clean Ru(0001), reaction Hf(NMe2)4 → Hf(NMe2)3* + NMe2* (Hf(NMe2)4 = tetrakis(dimethylamido)hafnium) at a full inhibitor layer of chlorotrimethylsilane (bound by SiMe3Cl → SiC3H8Cl* + ½ H2; 1.9 per nm²), 1.57 nm² periodic slab model
functional: rev-vdW-DF2//r2SCAN+rVV10
remark: not checked against measurements; other bonds change too; the inhibitors move aside, over an unknown barrier
energy of the adsorbed products relative to the separated reactants: -1.73 eV

reaction Mo(N(CH3)2)3(NH2)* → Mo(HN(CH3)2)(N(CH3)2)2(NH)* on Mo/N-terminated β-Mo2N(001)
functional: rev-vdW-DF2
remark: this method puts whole depositions too far uphill
energy of reaction with all species adsorbed separately: 0.02 eV

decomposition of surface-bound CH into carbon and H adatoms on Mo(110)
functional: RPBE//rev-vdW-DF2
remark: not checked against measurements
energy of reaction with all species adsorbed separately: 0.16 eV

amorphous HfO2 with 6.7 OH per nm², reaction tBuCOOH → O2CtBu* + H* (by O-H scission; tBuCOOH = pivalic acid), 1.19 nm² cell
functional: optB88-vdW//r2SCAN+rVV10
remark: not checked against measurements; one patch of a glass that a learned potential made; other bonds change too
energy of the adsorbed products relative to the separated reactants: -1.67 eV

surface reaction NCHCHN_ads → CHCHN_ads + N_ads on NiAl(110), Al/Ni termination
functional: rev-vdW-DF2
remark: not checked against measurements
energy of reaction with all species adsorbed separately: 0.50 eV

Si(100)-(2×1), with one OH and one H on each dimer, and every OH on the same side of the row, reaction OH* + BuSH → SBu* + H2O (BuSH = butanethiol), 1.18 nm² cell
functional: r2SCAN+rVV10
remark: not checked against measurements
energy of the adsorbed products relative to the separated reactants: -0.61 eV
ΔEr for non-interacting reactants going to non-interacting products: -0.10 eV
net reaction energy with reactants and products at infinite separation and the surface annealed: -0.21 eV
E_des of the gaseous product: 0.51 eV

surface reaction SiHF* → SiF* + H* on the Si-terminated PtSi(011) surface (axes b < a < c)
functional: RPBE//rev-vdW-DF2
remark: not checked against measurements
energy of reaction with all species adsorbed separately: -0.41 eV

hydroxylated α-cristobalite SiO2(101) with 4.9 single silanols per nm², reaction O-Zr(C5H5)(NMe2)2* + H → O-Zr(C5H5)(NMe2)* + HNMe2 (ligand's removal by a hydrogen atom; following O-H* + ZrCp(NMe2)3 → O-Zr(C5H5)(NMe2)2* + HNMe2; the grafted Zr is bonded to one O of the surface), 1.63 nm² simulation cell
functional: RPBE//r2SCAN+rVV10
remark: not checked against measurements
E_rxn at the most stable site found (separated products vs. separated reactants): -1.09 eV

reaction Rh(cod)(Cp)* → Rh(cyclo[CH2CH2CHCHCH2CHCHCH])(Cp)* + H* on Rh(111), cod: 1,5-cyclooctadiene
functional: r2SCAN+rVV10//rev-vdW-DF2
remark: this method puts whole depositions too far uphill; a bond is so stretched that an adsorbate may be little more than its pieces; the slab's lower magnetic state isn't used
energy of reaction with all species adsorbed separately: -1.82 eV

F atom transfer from adsorbed PF2 to the Si-terminated (112) surface of tetragonal MoSi2, leaving PF*
functional: r2SCAN+rVV10//rev-vdW-DF2
remark: not checked against measurements
energy of reaction with all species adsorbed separately: -1.60 eV

TiN(100) (clean surface), reaction [C2H3O2]* + HfCl4 → Cl* + [C2H3O2]HfCl3* at a full inhibitor layer of acetic acid (bound by AcOH → C2H3O2* + ½ H2; 5.6 per nm²), 1.78 nm² periodic slab model
functional: optB88-vdW//r2SCAN+rVV10
remark: not checked against measurements; in the adsorbed product the ligand only bridges to the surface; other bonds change too
energy of the adsorbed products relative to the separated reactants: -0.89 eV

clean W(110), reaction AlEt3 → C6H14Al* + H* (by C-H scission; AlEt3 = triethylaluminium) at a full inhibitor layer of (dimethylamino)trimethylsilane (bound by SiMe3(NMe2) → SiC5H14N* + ½ H2; 2.0 per nm²), 1.48 nm² periodic slab model
functional: optB88-vdW//r2SCAN+rVV10
remark: not checked against measurements
energy of the adsorbed products relative to the separated reactants: -0.84 eV

the reaction SiH2F* → SiHF* + H* on Si-terminated C54-TiSi2(111)
functional: r2SCAN+rVV10//rev-vdW-DF2
remark: not checked against measurements
energy of reaction with all species adsorbed separately: -0.32 eV

a-HfSiO4, reaction Hf-O + HCl → Hf-Cl + H-O of one molecule with one Hf-O bond, minimum over the sampled bonds of this type
functional: PBE0-D3(BJ) on r2SCAN+rVV10 geometries
remark: the same calculation in r2SCAN+rVV10 missed its lab check on reaction energies; a learned potential made the glass; the search is unsure in glasses with a metal; the attacked bond doesn't fully break
product-state energy with the free molecule plus empty glass as the zero of energy (negative = more stable): -1.44 eV

the reaction CH3CH(CH3)CH3* → CH3CH(CH2)CH3* + H* on Al/Rh-terminated RhAl(110)
functional: optB88-vdW//rev-vdW-DF2
remark: not checked against measurements
energy of reaction with all species adsorbed separately: 0.50 eV

dissociation of adsorbed NH3 into adsorbed NH2 and H on Ir(111) at an EtCp precoverage of 1.2 nm⁻², periodic surface cell of 1.61 square nanometres
functional: optB88-vdW//rev-vdW-DF2
remark: not checked against measurements
energy of reaction with all species adsorbed separately: 0.47 eV